DFT results

r2SCAN+rVV10 with HSE06 band edges run on Pb(111)–MgO(110) interface finished: φ_Bn = 2.99 eV
r2SCAN with HSE06 band edges run on ZnTe(001)–HfGe2 interface (remark: this method failed a lab check: a barrier's change between two contacts on one III–V crystal; this method failed a lab check: a barrier's change between two nitrides or other such compounds on Si or Ge) finished: φ_Bn = 0.90 eV, φ_Bp = 1.06 eV
r2SCAN with HSE06 band edges run on 3C-SiC(001)–ZrB2 interface (remark: this method failed its lab check) finished: φ_Bn = 0.52 eV, φ_Bp = 1.70 eV
r2SCAN+rVV10 with HSE06 band edges run on P21/m MoTe2(001) on I41/amd HfSiO4(100) (remark: this method failed a lab check: a barrier's change between two metals on one substrate) finished: φ_Bn = 2.87 eV, φ_Bp = 4.42 eV
r2SCAN+rVV10 with HSE06 band edges run on YH2(111)/AlF3(0001) contact (remark: this method failed a lab check: a barrier's change between two metals on one substrate) finished: φ_Bn = 2.63 eV, φ_Bp = 8.11 eV
r2SCAN with HSE06 band edges run on InAlP2(110)–VN interface (remark: this method failed a lab check: a barrier's change between two contacts on one III–V crystal; this method failed a lab check: a barrier's change between two nitrides or other such compounds on Si or Ge) finished: φ_Bn = 1.06 eV, φ_Bp = 1.17 eV
r2SCAN+rVV10 with HSE06 band edges run on monolayer PtSe2/TaS2 (remark: this method failed a lab check: a barrier's change between two contacts, against spectra) finished: φ_Bn = 1.589 eV, φ_Bp = 0.152 eV
r2SCAN+rVV10 with HSE06 band edges run on Cu(111)/RuAl2(111) contact (remark: this method failed a lab check: a barrier's change between two metals on one substrate) finished: φ_Bn = 0.90 eV, φ_Bp = -0.31 eV
r2SCAN with HSE06 band edges run on Ge(111)–NbCrN interface (remark: this method failed its lab check) finished: φ_Bn = 0.50 eV, φ_Bp = 0.15 eV
r2SCAN+rVV10 with HSE06 band edges run on Th(111)/La2O2S(0001) contact (remark: this method failed a lab check: a barrier's change between two metals on one substrate) finished: φ_Bn = 0.52 eV, φ_Bp = 3.56 eV
r2SCAN+rVV10 with HSE06 band edges run on Pt3Sn(111)–tetragonal zirconia-type HfO2(001) interface finished: φ_Bn = 2.08 eV
r2SCAN with HSE06 band edges run on NbPt2 on AlGaAs2(001) (remark: this method failed its lab check) finished: φ_Bn = 0.79 eV, φ_Bp = 0.95 eV
r2SCAN with HSE06 band edges run on Si(001)–CoSi2 interface, with segregated Li (remark: this method failed its lab check) finished: φ_Bn = 0.44 eV, φ_Bp = 0.68 eV
r2SCAN with HSE06 band edges run on β-Ga2O3(010)–TaMoN interface (remark: this method failed its lab check) finished: φ_Bn = -0.04 eV, φ_Bp = 4.23 eV
r2SCAN with HSE06 band edges run on LaSi on Ga2AsSb(001) (remark: this method failed a lab check: a barrier's change between two contacts on one III–V crystal; this method failed a lab check: a barrier's change between two nitrides or other such compounds on Si or Ge) finished: φ_Bn = -0.20 eV, φ_Bp = 0.61 eV
r2SCAN with hybrid band edges run on 4H-SiC/a-P0.5Sc0.5O1.71N0.19 interface (remark: a learned potential made the glass; this method failed a lab check: barrier for electrons) finished: conduction band offset of the insulator with respect to the semiconductor = 2.414 eV